First-principles data

## Ti3Ta3Ge4 (C2), neutral Ge-on-Ta antisite (6-fold site), 30-atom cell
LDA results
N(E) within ~0.4 eV of E_F: 0.487 states/eV per atom